DFT results

[transition-state theory with Eckart tunneling on ωB97M-V//ωB97X-D3(BJ)] gas-phase reaction Ru(C2H5)Cp(CO)2 + cyclo[OSiH2OSiH2OSiH2] → Ru(OSiH2OSiH2OSiH2CH2CH3)Cp(CO)2, second reactant: a molecular model of a siloxane ring of three Si; surface modeled: silica (remark: not checked against measurements; part of the path wasn't followed, so the barrier may be higher): log10 of the rate constant in cm³ molecule⁻¹ s⁻¹ (100 °C, high-pressure limit) = -49.2, log10 of the rate constant in cm³ molecule⁻¹ s⁻¹ (200 °C, high-pressure limit) = -42.1, log10 of the rate constant in cm³ molecule⁻¹ s⁻¹ (300 °C, high-pressure limit) = -37.5, log10 of the rate constant in cm³ molecule⁻¹ s⁻¹ (400 °C, high-pressure limit) = -34.2
[transition-state theory with Eckart tunneling on PBE0-D3(BJ)//ωB97X-D3(BJ)] gas-phase reaction WF6 + Si(NH2)4 → W(NH2)F5 + SiF(NH2)3, second reactant: a molecular model of an amino group; surface modeled: silicon nitride (remark: not checked against measurements; part of the path wasn't followed, so the barrier may be higher): log10 of the rate constant in cm³ molecule⁻¹ s⁻¹ (100 °C, high-pressure limit) = -20.6, log10 of the rate constant in cm³ molecule⁻¹ s⁻¹ (200 °C, high-pressure limit) = -19.5, log10 of the rate constant in cm³ molecule⁻¹ s⁻¹ (300 °C, high-pressure limit) = -18.8, log10 of the rate constant in cm³ molecule⁻¹ s⁻¹ (400 °C, high-pressure limit) = -18.3
[transition-state theory with Eckart tunneling on PBE0-D3(BJ)//ωB97X-D3(BJ)] insertion reaction TiCl4 + SiCl2 → Ti(SiCl3)Cl3 in the gas phase (remark: the same calculation in ωB97M-V missed its lab check on rates; a lower saddle may exist; overstated, as the saddle lies below the reactants; may be far slower at low pressure): log10 of the rate constant in cm³ molecule⁻¹ s⁻¹ (100 °C, high-pressure limit) = -12.4, log10 of the rate constant in cm³ molecule⁻¹ s⁻¹ (200 °C, high-pressure limit) = -12.8, log10 of the rate constant in cm³ molecule⁻¹ s⁻¹ (300 °C, high-pressure limit) = -13.0, log10 of the rate constant in cm³ molecule⁻¹ s⁻¹ (400 °C, high-pressure limit) = -13.1
[transition-state theory with Eckart tunneling on PBE0-D3(BJ)//ωB97X-D3(BJ)] gas-phase abstraction Rh(cod)Cp + CH3 → Rh(cyclo[CH2CH2CHCHCH2CHCHCH])Cp + CH4, cod: 1,5-cyclooctadiene (remark: not checked against measurements): log10 of the rate constant in cm³ molecule⁻¹ s⁻¹ (100 °C, high-pressure limit) = -15.3, log10 of the rate constant in cm³ molecule⁻¹ s⁻¹ (200 °C, high-pressure limit) = -14.9, log10 of the rate constant in cm³ molecule⁻¹ s⁻¹ (300 °C, high-pressure limit) = -14.6, log10 of the rate constant in cm³ molecule⁻¹ s⁻¹ (400 °C, high-pressure limit) = -14.4
[transition-state theory with Eckart tunneling on ωB97M-V//ωB97X-D3(BJ)] the gas-phase oxidative addition IrCl(CO)3 + HCl → IrHCl2(CO)3 (remark: this method missed its lab check on rates; may be far slower at low pressure): log10 of the rate constant in cm³ molecule⁻¹ s⁻¹ (100 °C, high-pressure limit) = -25.7, log10 of the rate constant in cm³ molecule⁻¹ s⁻¹ (200 °C, high-pressure limit) = -23.1, log10 of the rate constant in cm³ molecule⁻¹ s⁻¹ (300 °C, high-pressure limit) = -21.4, log10 of the rate constant in cm³ molecule⁻¹ s⁻¹ (400 °C, high-pressure limit) = -20.1
[transition-state theory with Eckart tunneling on CCSD(T)//ωB97X-D3(BJ)] the gas-phase ligand exchange WO2Cl2 + SiH3N(CH3)2 → WO2(N(CH3)2)Cl + SiH3Cl (remark: not checked against measurements; its basis overbinds saddles with such heavy atoms, so the barrier is probably too low): log10 of the rate constant in cm³ molecule⁻¹ s⁻¹ (100 °C, high-pressure limit) = -17.3, log10 of the rate constant in cm³ molecule⁻¹ s⁻¹ (200 °C, high-pressure limit) = -17.0, log10 of the rate constant in cm³ molecule⁻¹ s⁻¹ (300 °C, high-pressure limit) = -16.8, log10 of the rate constant in cm³ molecule⁻¹ s⁻¹ (400 °C, high-pressure limit) = -16.7
[transition-state theory with Eckart tunneling on ωB97M-V//ωB97X-D3(BJ)] ligand redistribution SiHCl3(g) + Al(C2H5)3(g) → SiHCl2CH2CH3(g) + Al(C2H5)2Cl(g) (remark: not checked against measurements): log10 of the rate constant in cm³ molecule⁻¹ s⁻¹ (100 °C, high-pressure limit) = -23.9, log10 of the rate constant in cm³ molecule⁻¹ s⁻¹ (200 °C, high-pressure limit) = -22.3, log10 of the rate constant in cm³ molecule⁻¹ s⁻¹ (300 °C, high-pressure limit) = -21.1, log10 of the rate constant in cm³ molecule⁻¹ s⁻¹ (400 °C, high-pressure limit) = -20.3
[transition-state theory with Eckart tunneling on ωB97M-V//ωB97X-D3(BJ)] gas-phase abstraction Ir(EtCp)(chd) + OH → Ir(cyclo[C(CH2CH2)CHCHCHCH])(chd) + H2O, chd: 1,3-cyclohexadiene (remark: not checked against measurements): log10 of the rate constant in cm³ molecule⁻¹ s⁻¹ (100 °C, high-pressure limit) = -13.1, log10 of the rate constant in cm³ molecule⁻¹ s⁻¹ (200 °C, high-pressure limit) = -13.2, log10 of the rate constant in cm³ molecule⁻¹ s⁻¹ (300 °C, high-pressure limit) = -13.2, log10 of the rate constant in cm³ molecule⁻¹ s⁻¹ (400 °C, high-pressure limit) = -13.2